Computed values

r2SCAN meta-GGA predicts that Li6Fe5CoAs6 (C222) has a density of 4.94 g/cm^3, a ΔE vs. competing phases of 14 meV atom⁻¹, an E_coh of 3.52 eV/atom and a density of states at the Fermi energy of 0.17 per eV per atom.